CH2CC(O)O* + O* → CHCC(O)O* + OH* step on the (100) surface of Ir
functional: harmonic transition-state theory on rev-vdW-DF2
remark: this method missed its lab check on barriers
log10 of the forward rate constant in site⁻¹ s⁻¹ at 200 °C and unit coverages: 2.3
log10 of the forward rate constant in site⁻¹ s⁻¹ at 300 °C and unit coverages: 4.0
log10 of the forward rate constant in site⁻¹ s⁻¹ at 400 °C and unit coverages: 5.2
log10(k_rev/s⁻¹) at 300 °C, per site at unit coverages: 2.0

reaction Rh(C2H4)2(acac)* → Rh(C2H4)(acac)* + C2H4* on Rh(111) precovered with 23.5 B per nm², 1.57 nm² cell, acac: acetylacetonate
functional: harmonic transition-state theory on optB88-vdW//rev-vdW-DF2
remark: the same calculation in rev-vdW-DF2 missed its lab check on clean surfaces' barriers; an adsorbed state may be short-lived; the layer has a lower arrangement that the search missed; the surface itself rearranges; the search may have missed a lower arrangement of the layer; may be too fast, as any rise to the separated fragments isn't counted
log10 k_fwd (s⁻¹) at 200 °C: 9.3
log10 k_fwd (s⁻¹) at 300 °C: 9.9
log10 k_fwd (s⁻¹) at 400 °C: 10.4

reaction NH3* + Cl* → NH2* + HCl* on Al-terminated NiAl(100)
functional: harmonic transition-state theory on rev-vdW-DF2
remark: this method missed its lab check on barriers; a lower minimum lies just before the saddle; a reactant or product has no intact minimum
log10 of the forward rate constant in site⁻¹ s⁻¹ at 200 °C and unit coverages: -5.1
log10 of the forward rate constant in site⁻¹ s⁻¹ at 300 °C and unit coverages: -2.1
log10 of the forward rate constant in site⁻¹ s⁻¹ at 400 °C and unit coverages: 0.0

the reaction Co(CH2CHCH2)(CO)3* → Co(CH2CHCH)(CO)3* + H* on Si-terminated CoSi2(111) precovered with 8.1 H per nm², 1.49 nm² cell
functional: harmonic transition-state theory on rev-vdW-DF2
remark: this method missed its lab check on clean surfaces' barriers; the layer has a lower arrangement that the search missed; the barrier may be far too high, as the path may not begin at the reactant's lowest pose; may be too fast, as any rise to the separated fragments isn't counted
log10 k_fwd (s⁻¹) at 200 °C: 4.7
log10 k_fwd (s⁻¹) at 300 °C: 6.3
log10 k_fwd (s⁻¹) at 400 °C: 7.4